HfO2 [Pca21], N on O's site next to Ti on Hf's site, charge 0, spin 1/2, on the O site with 3 Hf at a mean 2.10 Å, about C1 symmetry, nucleus: Hf with 6 O at 2.03 to 2.24 Å and 1 N at 2.26 Å, 2.26 Å from the atom with the most spin; PBEsol on HSE06 geometries (remark: this charge is never the stable one; the electron may be partly the host's own); atomic spin population (Voronoi partitioning) -0.004 electrons
4H-silicon carbide [#186], C-site S neighboring Si-site Mg, 4H polytype, charge +1, spin 1/2, on the quasi-cubic site of C and the quasi-cubic site of Si, about C1 symmetry, nucleus: Si with 4 C at 1.87 to 1.91 Å, 1.87 Å from the atom with the most spin; PBEsol on HSE06 geometries; atomic spin population (Voronoi partitioning) 0.008 electrons